compound	space group	system	functional	result
Nb6IrAl(221) slab	Pm-3	-	r2SCAN meta-GGA	specific surface energy 2.6 J m-2
InAlTe5	Cmc2_1	-	r2SCAN+rVV10	magnetic moment 0.0 μB/atom
Li2MgCd4SiTe8(112) slab	I-4m2	-	r2SCAN+rVV10	specific surface energy 0.3 J m-2
ScZrN2	P6_3/mmc	wavelength: 633, thickness: 10	PBEsol, for the best-conducting or the mean polarisation	lowest plasmon energy ħω_p (highest-conductivity or averaged polarization) 1.44 eV; threshold energy for interband transitions to give ε″ = 1 (most conductive or averaged polarisation) 1.64 eV
ScHfN2	P4/mmm	spin-orbit: if heavy	Ziman's formula (on r2SCAN's electron-phonon coupling, with PBEsol's spin-orbit correction)	r2SCAN phonon-limited temperature coefficient of resistivity α at room temperature with any correction for spin-orbit coupling 0.471 % per K
PbBi4Mg2Ti3O15	P1	-	HSE06 hybrid DFT	magnetic moment 0.0 μB/atom
antimony pentaselenide	P2_1	-	r2SCAN+rVV10	formation energy from the elements -0.2 eV per atom
IrSn2	Fm-3m	-	r2SCAN meta-GGA	elastic shear modulus 34 GPa; Young modulus 95 GPa